Calculated properties

| Formula | Symmetry | Functional | Reflectance trough wavelength [nm] | Reflectance at the dip minimum [%] |
|---|---|---|---|---|
| Sc2MgPd5 | Pbam | r²SCAN | 720 | 56 |
| La6Si2PBr3 | C2/m | r2SCAN+rVV10 | 710 | 23 |
| Y2HfRh5Ga2 | P4/mbm | r²SCAN | 420 | 37 |
| ScHf3Cu2 | P4mm | r²SCAN | 610 | 52 |
| La5RhSe4 | I4/mmm | r2SCAN+rVV10 | 560 | 22 |
| MgCoB4 | Pbam | r²SCAN | 420 | 39 |
| FeCoNiAl | F-43m | r²SCAN | 530 | 47 |
| SrLaAu2 | Fm-3m | r²SCAN | 420 | 16 |